First-principles data

| compound | space group | case | method | result |
|---|---|---|---|---|
| KNaCaSiS4 | #18 | - | HSE06 | calculated band gap 4.5 eV |
| LaPd4Au | #216 | - | r2SCAN | formation energy -0.6 eV per atom |
| TlScO3 | #161 | (11-20) slab | r2SCAN | surface energy 1.1 J/m² |
| NaLiCa4Sb2O2 | P-4m2 | (001) surface | r2SCAN+rVV10 | surface energy 0.8 J/m² |